DFT results

Calculations on GeAs₂O₇ (P-1, No. 2) with r2SCAN+rVV10 yield a formation energy of -1.45 eV atom⁻¹. With r2SCAN+rVV10, we obtain for Ti6Ga2C3Bi2 (P-3m1) a mass per unit volume of 7.10 g cm⁻³, an E_compound − E_competing phases of 24 meV per atom, a cohesive energy (E_coh) of 5.64 eV atom⁻¹ and a total density of states (TDOS) at E_F of 0.40 per eV per atom. With HSE06, as a correction to r2SCAN, we obtain for the (100) surface of RbLiO (Pnma) an electron affinity χ calculated with HSE06 of -0.41 eV and a HSE06 E_vac − E_VBM at the most stable surface of 2.87 eV. With r²SCAN, we obtain for KW₁₉N₃₀ (P-62m, No. 189) a magnetic moment per atom of 0.00 μB per atom. With r²SCAN, we obtain for NiPd₂Si₃ (Pnma, No. 62) a shear modulus G of 70 GPa and an E-modulus of 185 GPa. With r²SCAN, we obtain for the (11-20) surface plane of CrSn₆Ge₆Te₁₃ (R3, No. 146) a surface energy per unit area of 0.24 J/m2. With r²SCAN, we obtain for HfZnSi (I4/mmm) a magnetic moment per atom of 0.00 μB per atom. Calculations on BaSrCrTaO₆ (F-43m, No. 216) with r2SCAN+rVV10 yield a formation energy of -3.21 eV atom⁻¹. With r2SCAN+rVV10, we obtain for BaHgO2 (P63/mcm) a theoretical energy band gap of 2.65 eV. Calculations on Gd2MgGeO6 (P21/c) with r²SCAN yield a formation energy of -3.08 eV atom⁻¹. With r²SCAN, we obtain for NbP (P63/mmc) a shear modulus G of 105 GPa and an E-modulus of 265 GPa. Calculations on ilmenite NaBiO3 (R-3) with r²SCAN yield a mass per unit volume of 6.49 g cm⁻³ and a cohesive energy (E_coh) of 3.65 eV atom⁻¹. In the lab, it shows a density of 6.5 g/cm³ (given as relative density). Calculations on Cs₅Ba₄Ca₁₀Sn₅As₄ (P4mm, No. 99) with r2SCAN+rVV10 yield a mass per unit volume of 3.83 g cm⁻³, an E_compound − E_competing phases of 29 meV per atom, a cohesive energy (E_coh) of 3.18 eV atom⁻¹ and a total density of states (TDOS) at E_F of 0.05 per eV per atom. Calculations on the (111) surface plane of Na₂BiScTe₄ (P2/m, No. 10) with r2SCAN+rVV10 yield an ionization energy of 4.96 eV. With GGA-PBEsol, we obtain for the (10-10) surface plane of Ni₂TaSi (P6₃/mmc, No. 194) (no spin) a workfunction of 5.15 eV. Calculations on the (312) surface plane of CuAsTe (Pnma, No. 62) with r2SCAN+rVV10 yield a workfunction of 5.14 eV. Calculations on Fe₂Co₃Al (P4/nmm, No. 129) with r²SCAN yield a maximum local moment m_max of 3.03 μ_B, a magnetic polarization J of 1.70 T, an abs(P(E_F)) of 100 % and an energy by which FM order is favored over the best competing order of 164 meV per magnetic atom. Calculations on Cd2B2O5 (P-1) with HSE yield a theoretical direct gap E_g^dir of 4.38 eV. With r2SCAN0, we obtain for LiSr15(O2)16 (Cm) a mass per unit volume of 4.65 g cm⁻³ and an E_compound − E_competing phases of 34 meV per atom. With r²SCAN, we obtain for Pd₁₁Ag₂₄Te (Cm, No. 8) a cell volume per atom of 16.7 Å³ per atom. With r²SCAN, we obtain for Al₂(TeO₃)₃ (P6₃/m, No. 176) a magnetic moment per atom of 0.00 μB per atom. With r²SCAN, we obtain for MgTi₂B₆ (C2/m, No. 12) a magnetic moment per atom of 0.00 μB per atom. Calculations on the (0001) surface plane of Sc₅Nb₆N₁₂ (R-3m, No. 166) with r²SCAN yield a workfunction of 6.24 eV. Calculations on Lu2ZrN2 (P-3m1) with r2SCAN+rVV10 yield a formation energy of -1.63 eV atom⁻¹.